Calculated properties

compound  case  functional  remark  infrared intensity (per cell, field normal to the surface) [km/mol]
α-cristobalite SiO2(101) with 4.9 single silanols per nm²  band of the O-H stretch of hydrogen-bonded OH bonded to Si (one mode per cell) at the reacting site before the step O-HfCl3* + iPrOH → O-HfCl2(OiPr)* + HCl (earlier: HfCl4 binds at O-H and loses Cl as HCl), 1.6 nm² cell  DFT-PBEsol  not checked against measurements  140